Simulation summary

Fr₃CsAt₄ (space group Im3̄m) was studied in DFT-PBEsol, where its volume equals 50.6 Å³ per atom. NiSnSb (space group R3̄m) was studied in PET-OMat-S (machine-learned potential) (remark: without LO-TO splitting), where its highest phonon wavenumber at q = 0 (without LO–TO splitting) equals 144 1/cm. Al6P5As (space group P3m1) (at 1.5 GPa) was studied in DFT-HSE06, where its calculated Eg^dir equals 3.011 eV. Experimentally, TiSi (Pnma) has a formation enthalpy of -39.2 kcal/mol (298 K). TiSi (titanium monosilicide) (space group P4/mmm) was studied in DFT-r2SCAN, where its heat of formation equals 0.09 eV/atom. Within DFT-r2SCAN, Ta₃NbMo₂ (space group P4/mmm) is found to have a N(E) within ~0.2 eV of EF of 0.935 states/eV per atom. Within PBEsol+DMFT, Ca₄Ni (space group Pm3̄m) is found to have a largest long-lived d-shell local moment in the paramagnetic state of 0.013 μ_B, a largest instantaneous d-shell moment m_inst of 0.774 μ_B and a mass enhancement m*/m of 1.011. Within DFT-HSE06, CaMg₂AsBi (space group P3m1) is found to have a calculated Eg^dir of 1.179 eV. Within BLYP, Mg2HgSn (space group Fm-3m) is found to have a heat of formation of -0.13 eV/atom.